Simulation summary

At the DFT-PBE level, PdNi (space group P-3m1) shows a mean atomic volume of 13.4 A^3/atom. At the DFT-PBEsol level, HgPt3(111) surface (space group Pm-3m) (11.6 Å thick film) shows a surface formation energy of 1.27 J/m2. At the DFT-r2SCAN level, As substituting for Se (next to 1 Hf and 2 Ta) in a sheet of HfTaPtSe6 (1 in 18) shows a vacuum work function of 4.65 eV. At the DFT-PBE level, ordered ZnSe0.2Te0.8(100) surface (space group I-4) (4.7 Å thick film) shows a conduction band minimum below the vacuum level of 3.46 eV. According to DFT-PBEsol, zirconium orthogermanate(001) surface (space group I41/a) (7.9 Å thick film) has an IP of 7.56 eV. At the DFT-r2SCAN level, the (100) surface of CrNbO4 (space group I-4m2) (7.7 Å film) shows an IP of 5.46 eV. According to DFT (LDA), the (100) surface of TiNbO4 (space group I-4m2) (3.9 Å film) (remark: doubtful: it includes the strain energy of another functional's geometry) has a surface formation energy of 0.84 J/m2. According to DFT (LDA), titanium orthosilicate (space group Pmc21) (remark: doubtful) has a harmonic mean of the directional hole effective masses of 1.638 m_e. At the DFT-PBEsol level, Ge substituting for P (next to 2 Cd and 2 Ta) in Cd2GaTaP4 (space group Pmm2) (1 in 16) shows a unit-cell parameter a of 3.896 Å, a unit-cell parameter b of 7.963 Å, a c-axis lattice parameter of 5.869 Å, an average bond length at the dopant site (4 nearest neighbors) of 2.659 Å and a relative change in volume per atom of -0.815 %. At the PBE+D3(BJ) level, Bi4Sb2Te9 (space group C2/m) shows a mean atomic volume of 33.0 A^3/atom. According to MACE-MPA-0 (machine-learned potential), palladium incorporated on the platinum sublattice (PdPt) in α-diplatinum silicide (1 out of 16) (remark: doubtful) has a substitution energy E_sub of 0.09 eV. At the DFT-PBE level, ordered Sr0.5Ca0.5(110) surface (space group P4/mmm) (8.6 Å thick film) shows a surface formation energy of 0.39 J/m2. According to RPBE, the (0001) surface of hcp Ir (space group P63/mmc) (20.0 Å film) has a density of states within about 0.2 eV of the Fermi energy of 1.364 states/eV per atom. At the vdW-DF-cx level, Al4Ni3 (space group C2/m) (remark: without LO-TO splitting) shows a highest-frequency Γ mode without LO–TO splitting of 375 cm⁻¹. According to SevenNet-l3i5 (machine-learned potential), I substituting for Se in Na3AsSe3 (space group P213) (1 in 12) has a substitution energy E_sub of -0.14 eV. At the DFT-PBE level, ordered Sn0.25Ge0.75Te (space group R3m) (remark: doubtful: it includes the strain energy of another functional's geometry) shows an E_mix (ref. GeTe and SnTe, both R3m) of 19.01 meV/atom. At the DFT-PBEsol level, NiFe4(010) surface (space group Fmmm) (6.0 Å thick film) shows a calculated band gap of 0.00 eV. At the PET-OMAD-S (machine-learned potential) level, SnSi2Ge3C6 (space group Cm) shows an E_f of 0.28 eV per atom. At the r2SCAN+D3(BJ) level, a neutral O interstitial in TaMo3S8 (space group Pmm2) (24-atom cell) shows a largest atomic shift in the host crystal of 0.309 Å. According to DFT-PBE, NbTaO5(100) surface (space group Pmn21) (7.7 Å thick film) has an IP of 6.52 eV. According to DFT-PBE, löllingite-type ruthenium diarsenide(010) surface (6.2 Å thick film) has a calculated band gap of 0.00 eV. When bulk RuAs2 (Pnnm) is measured, the optical gap is 0.8 eV (powder, 295 K, approximate, diffuse reflectance). At the PBE+D3(BJ) level, ordered Mg0.5Zn0.5Cl2 (space group P2/m) shows a static dielectric constant of 7.4. According to r2SCAN+D4, antimony incorporated on the selenium sublattice (SbSe) in CuRb5Se3 (space group P31m) (1 out of 9) has a total spin moment per cell of 1 μB and a maximum site-projected spin moment of 0.172 μB. At the SevenNet-l3i5 (machine-learned potential) level, ordered Hf0.5Ti0.5Ta0.5Nb0.5O4 (space group Cmm2) shows an isotropic shear modulus μ (Hill approximation) of 75.12 GPa, a Hill-averaged Young's modulus of 199.7 GPa, a highest Γ-point phonon frequency of the simulation cell of 636.6 cm⁻¹, an E_mix (ref. HfNb2TiO8 and HfTa2TiO8, both Cmm2) of -6.245 meV/atom, a Poisson's ratio (Voigt–Reuss–Hill average) of 0.330 and a longitudinal wave velocity of the polycrystalline aggregate of 6.404 km/s. According to DFT-PBE, sulfur incorporated on the carbon sublattice (SC) in ordered Ti2In0.5Al0.5C (space group P-6m2) (1 out of 8) (remark: doubtful: it includes the strain energy of another functional's geometry) has a substitution energy E_sub of 0.05 eV. At the SevenNet-l3i5 (machine-learned potential) level, HfTiH2 (space group Pm) shows an E_f of -0.42 eV per atom. According to DFT-PBE, ordered ScCoSn0.5Si0.5 (space group Fmm2) (remark: doubtful: the cell and its end members may not have kept one structure) has an E_mix (ref. ScCoSn and ScCoSi, both Fmmm) of 41.54 meV/atom. At the DFT-PBE level, silicon incorporated on the antimony sublattice (SiSb) in Ag3Sb (space group Pmmn) (12.5% Si doping, +1% biaxial strain in the (010) plane) shows a unit-cell parameter a of 4.950 Å, a unit-cell parameter b of 5.910 Å, a c-axis lattice parameter of 5.440 Å, an average bond length at the dopant site (12 nearest neighbors) of 2.953 Å and a relative change in volume per atom of -0.951 %. According to PET-MAD-S 1.6 (machine-learned potential), Mg7Li (space group Im-3m) has a mean atomic volume of 22.0 A^3/atom. At the DFT-HSE06 level, BiSrO2Br(100) surface (space group Cmcm) (5.9 Å thick film) shows a conduction band minimum below the vacuum level of 3.55 eV. According to DFT-PBEsol, Y3Fe2 (space group P63/m) has a spin polarisation near the Fermi level of -28.75 %. At the DFT-PBEsol level, Pb substituting for In in AuAgIn (space group F-43m) (1 in 8) shows a substitution energy E_sub of 0.42 eV.